Computed values

| formula | system | functional | remark | activation energy of the defect's diffusivity (charge +1, 100 to 400 °C) [eV] | log10 of the diffusivity's Arrhenius prefactor in cm²/s (charge +1, 100 to 400 °C) |
|---|---|---|---|---|---|
| low-density a-InGaZnO4 (4.75 g/cm³) with interstitial H | model 8 (168 atoms/cell) | HISS + transition-state theory with r2SCAN prefactors | a learned potential made the glass; the activation energy is too high, to judge by measurements | 1.88 | -1.9 |